Simulation summary

Within DD-PBE0 on HSE06 geometries, a nearest-neighbor F<sub>O</sub>–Sc<sub>Zr</sub> pair in baddeleyite (zirconia) (charge +1, spin 1/2, on the O site with 3 Zr at a mean 2.09 Å, about C1 symmetry, nucleus: Sc with 6 O at 2.08 to 2.22 Å and 1 F at 2.19 Å, part of the defect, 2.16 Å from the atom with the most spin) (remark: transition-metal guests' couplings missed their lab check) is found to have a Fermi contact hyperfine coupling of ⁴⁵Sc of -11.3 MHz and an axial anisotropic part b of the scandium-45 hyperfine tensor (A∥ = a + 2b) of -0.28 MHz.